DFT results

We ran PBEsol0 on MgPb2ZnS4 in I-4 (at 4 GPa) and found that its calculated band-gap energy is 2.45 eV.

When tetragonal Ta$_2$Co$_{12}$AlGa in I4/mmm, No. 139 is calculated with PBEsol+DMFT, the calculated band-gap energy is 0.00 eV.